| Formula | Symmetry | Theory | Result |
|---|---|---|---|
| Y2PdZn16 | R3m | DFT-r2SCAN | Y 4d electron count per atom (filled states) 2.9; normalized first moment of the occupied Y 4d projected density of states about E_F -2.07 eV; Pd 4d electron count per atom (filled states) 9.6; normalized first moment of the occupied Pd 4d projected density of states about E_F -3.19 eV; Zn 3d electron count per atom (filled states) 10; normalized first moment of the occupied Zn 3d projected density of states about E_F -7.68 eV |
| Na2ZnGeO4 | Pc | DFT-r2SCAN | Zn 3d electron count per atom (filled states) 9.9; centroid of the occupied Zn 3d PDOS (E_VBM = 0) -3.73 eV; Ge 4s electron count per atom (filled states) 0.5; centroid of the occupied Ge 4s PDOS (E_VBM = 0) -6.54 eV; Ge 4p electron count per atom (filled states) 1.0; centroid of the occupied Ge 4p PDOS (E_VBM = 0) -3.43 eV |
| lead titanium oxide (PbTi3O7) | P21/m, monoclinic | DFT-r2SCAN | Pb 6s electron count per atom (filled states) 1.8; centroid of the occupied Pb 6s PDOS (E_VBM = 0) -5.27 eV; Pb 6p electron count per atom (filled states) 0.9; centroid of the occupied Pb 6p PDOS (E_VBM = 0) -3.31 eV; Ti 3d electron count per atom (filled states) 1.9; centroid of the occupied Ti 3d PDOS (E_VBM = 0) -3.81 eV |
| yttrium platinum silicide (Y3Pt4Si4) | Immm, orthorhombic | DFT-r2SCAN | Y 4d electron count per atom (filled states) 2.0; normalized first moment of the occupied Y 4d projected density of states about E_F -2.82 eV; Pt 5d electron count per atom (filled states) 9.0; normalized first moment of the occupied Pt 5d projected density of states about E_F -4.27 eV; Si 3p electron count per atom (filled states) 3.0; normalized first moment of the occupied Si 3p projected density of states about E_F -3.76 eV |
| Sc2ZnSi2 | C2/m | DFT-r2SCAN | Sc 3d electron count per atom (filled states) 2.0; normalized first moment of the occupied Sc 3d projected density of states about E_F -1.92 eV; Zn 3d electron count per atom (filled states) 9.9; normalized first moment of the occupied Zn 3d projected density of states about E_F -8.05 eV; Si 3p electron count per atom (filled states) 3.4; normalized first moment of the occupied Si 3p projected density of states about E_F -3.38 eV |
| NbBa2SbO6 | Pmmn, orthorhombic | DFT-r2SCAN | Ba 5p electron count per atom (filled states) 5.9; centroid of the occupied Ba 5p PDOS (E_VBM = 0) -12.46 eV; Nb 4d electron count per atom (filled states) 2.6; centroid of the occupied Nb 4d PDOS (E_VBM = 0) -4.67 eV; Sb 5s electron count per atom (filled states) 1.5; centroid of the occupied Sb 5s PDOS (E_VBM = 0) -6.44 eV |
| Y6AsO12 | R-3, rhombohedral | DFT-r2SCAN | O 2p electron count per atom (filled states) 4.9; normalized first moment of the occupied O 2p projected density of states about E_F -1.77 eV |
| sodium lead hafnium sulfide (Na2Pb3HfS6) | C2/m, monoclinic | DFT-r2SCAN | Pb 6s electron count per atom (filled states) 1.9; centroid of the occupied Pb 6s PDOS (E_VBM = 0) -7.26 eV; Pb 6p electron count per atom (filled states) 1.5; Hf 5d electron count per atom (filled states) 2.5; S 3p electron count per atom (filled states) 4.8; centroid of the occupied S 3p PDOS (E_VBM = 0) -2.62 eV |
| Mo6SbS8 | R-3, rhombohedral | DFT-r2SCAN | Mo 4d electron count per atom (filled states) 5.2; normalized first moment of the occupied Mo 4d projected density of states about E_F -2.64 eV; Sb 5s electron count per atom (filled states) 1.9; normalized first moment of the occupied Sb 5s projected density of states about E_F -8.80 eV; Sb 5p electron count per atom (filled states) 2.3; S 3p electron count per atom (filled states) 4.5 |
| HoSeF | Pnma | DFT-r2SCAN | Ho 5d electron count per atom (filled states) 1.4; centroid of the occupied Ho 5d PDOS (E_VBM = 0) -3.77 eV; Se 4p electron count per atom (filled states) 4.8; centroid of the occupied Se 4p PDOS (E_VBM = 0) -1.48 eV; F 2p electron count per atom (filled states) 5.5; centroid of the occupied F 2p PDOS (E_VBM = 0) -6.00 eV |
| SnHf3CN | P-3m1, trigonal | DFT-r2SCAN | C 2p electron count per atom (filled states) 3.3; normalized first moment of the occupied C 2p projected density of states about E_F -3.75 eV; N 2p electron count per atom (filled states) 4.1; normalized first moment of the occupied N 2p projected density of states about E_F -5.76 eV |
| BiGe2Te4 | Cmcm, orthorhombic | r²SCAN+rVV10 | Bi 6s electron count per atom (filled states) 2.0; normalized first moment of the occupied Bi 6s projected density of states about E_F -10.99 eV; Bi 6p electron count per atom (filled states) 2.7; normalized first moment of the occupied Bi 6p projected density of states about E_F -3.34 eV; Ge 4s electron count per atom (filled states) 1.8; normalized first moment of the occupied Ge 4s projected density of states about E_F -7.63 eV |
| Li2Pt3S4 | P21/c | DFT-r2SCAN | Pt 5d electron count per atom (filled states) 8.7; centroid of the occupied Pt 5d PDOS (E_VBM = 0) -2.58 eV; S 3p electron count per atom (filled states) 4.6; centroid of the occupied S 3p PDOS (E_VBM = 0) -3.65 eV |
| VNaH3BP2O10 | C2/c, monoclinic | r²SCAN+U | V 3d electron count per atom (filled states) 3.1; centroid of the occupied V 3d PDOS (E_VBM = 0) -2.14 eV; H 1s electron count per atom (filled states) 0.4; centroid of the occupied H 1s PDOS (E_VBM = 0) -8.48 eV; B 2p electron count per atom (filled states) 1.1; centroid of the occupied B 2p PDOS (E_VBM = 0) -8.02 eV |
| titanium copper phosphide (TiCu2P) | I41/amd, tetragonal | DFT-r2SCAN | Ti 3d electron count per atom (filled states) 3.1; normalized first moment of the occupied Ti 3d projected density of states about E_F -2.48 eV; Cu 3d electron count per atom (filled states) 9.7; normalized first moment of the occupied Cu 3d projected density of states about E_F -3.52 eV; P 3p electron count per atom (filled states) 4.0; normalized first moment of the occupied P 3p projected density of states about E_F -4.93 eV |
| francium plutonium oxide (FrPuO4) | P4/mmm, tetragonal | r²SCAN+U | Pu 6d electron count per atom (filled states) 1.6; centroid of the occupied Pu 6d PDOS (E_VBM = 0) -3.50 eV; Pu 5f electron count per atom (filled states) 4.7; centroid of the occupied Pu 5f PDOS (E_VBM = 0) -2.09 eV; O 2p electron count per atom (filled states) 4.4; centroid of the occupied O 2p PDOS (E_VBM = 0) -2.35 eV |